Simulation summary

Ta$_2$NbAg$_6$ [R$\bar{3}$m]
functional: PET-OMat-S (machine-learned potential)
bulk modulus: 135 GPa

AgRhGeS4 [Imma], neutral S-on-Ge antisite, 28-atom cell, from the pure elements
functional: PET-OMat-S+D3(BJ) (machine-learned potential)
E$_f$: 2.33 eV

Sr$_2$Au$_3$AgAl$_4$ [C222]
functional: vdW-DF3-opt2
electronic DOS in a window of about ±0.4 eV centered on the Fermi energy: 0.479 states/eV per atom

LaY2B6 [R-3m]
functional: DFT (PBEsol)
longitudinal sound velocity v$_l$ (polycrystalline): 7.148 km/s
transverse elastic wave velocity in the polycrystal: 4.396 km/s
Debye temperature (elastic): 623.0 K